methylated amorphous SiO2 (a model of SiOCH), with 2.8 Si-CH3 and 1.4 OH per nm², reaction MoOF4 → MoOF3* + F* (opening one of the surface's Si-O bonds), 1.45 nm² cell, gas at 10 Pa by transition-state theory on ωB97M-V//r²SCAN+rVV10 (remark: r2SCAN+rVV10 missed its lab check on sticking probabilities; a higher saddle may lie on the way; one patch of a glass that a learned potential made; the product can fall back, so it assumes a further step that takes 1 s; the slab may have a lower form; with estimated vibrations) => log10 of the net rate per site in s⁻¹, ignoring competing reactions (150 °C) -12.5, log10 of the net rate per site in s⁻¹, ignoring competing reactions (250 °C) -12.7, log10 of the net rate per site in s⁻¹, ignoring competing reactions (350 °C) -12.9, log10 of the net rate per site in s⁻¹, ignoring competing reactions (450 °C) -13.0
cleavage of free Ni(CO)(N2)⁺ into Ni(CO) and N2 with the charge remaining on Ni(CO) by ωB97M-V//ωB97X-D3(BJ) (remark: not checked against measurements; unsure, as CCSD(T) disagrees; the double hybrid and the other functionals disagree) => dissociation energy at 0 K 1.11 eV
bare Si(001)-2×1, band of the bend of SiH bonded to two Cl and Si (the higher in wavenumber of 2 such; one mode per cell) at the reacting site after the step SiH2Cl2(g) → SiHCl2* + H* (at the two atoms of one dimer (bare Si and bare Si)), in-plane cell area of 2.4 nm² by DFT-PBEsol (remark: not checked against measurements; the product may have lower forms) => infrared intensity (per cell, field normal to the surface) 0.0 km/mol
a-InGaZnO4 at a low density of 4.75 g/cm³, O atom (bonded to 1 Ga and 2 Zn at 1.85 to 1.95 Å), undefected host, quenched structure no. 8 by DFT-r2SCAN (remark: such values missed their lab check; a learned potential made the glass) => quadrupole coupling C_Q of ¹⁷O 4.67 MHz, field-gradient asymmetry η 0.39
Lu-doped, O-deficient tetragonal ZrO2 (P42/nmc) with Lu on 6.25% of cation sites and compensating vacancies on 1.56% of O sites, on a (111) polar-phase template at -2% epitaxial strain, in its own energetically favored orientation, one Zr30Lu2O63 quasirandom configuration by DFT-r2SCAN (remark: the same calculation in r2SCAN+rVV10 missed its lab check; the tetragonal cell is distorted, and is tetragonal only on average) => mean static permittivity (at fixed strain) 41.4, static permittivity normal to the film (at fixed strain, with its fourfold axis at about 55° to the film's normal) 51.8, lowest principal static permittivity (at fixed strain) 19.8, middle principal static permittivity (at fixed strain) 38.0, highest principal static permittivity (at fixed strain) 66.5
gas-phase ion-pair dissociation e⁻ + NiCl2(AsH3) → NiCl(AsH3)⁺ + Cl⁻ + e⁻ by CCSD(T)//ωB97X-D3(BJ) (remark: not checked against measurements) => thermochemical threshold energy at 0 K 7.73 eV
amorphous phase of In-Ga-Zn-O with 2:1:3 cation stoichiometry, O atom (bonded to 3 In and 1 Zn at 2.09 to 2.26 Å), undefected host, quenched structure no. 2 by DFT-r2SCAN (remark: such values missed their lab check; a learned potential made the glass) => quadrupole coupling C_Q of ¹⁷O 3.59 MHz, field-gradient asymmetry η 0.32
rutile-type TiO2 with 1 substitutional Be on the Ti sublattice and 1 vacancy on the O sublattice per 8-formula-unit cell, lowest-energy configuration found, relaxed to zero stress, space group P1, ideal rutile axes with a ≤ b, single domain at 0 K and constant strain by r²SCAN+rVV10 with PBEsol's Born charges and ε∞ (remark: this method missed its lab check; the cell is polar, so this may be a frozen ferroelectric's response; undoped rutile TiO2 comes out much too soft) => mean static permittivity 48.7, static permittivity along a 45.0, static permittivity along b 48.1, static permittivity along c 53.0